Simulation summary

r2SCAN gives cubic HfTaF6 (hafnium tantalum fluoride) in No. 225 (remark: doubtful: two programs disagree under PBEsol) a mean nearest-neighbor separation of 2.038 Å.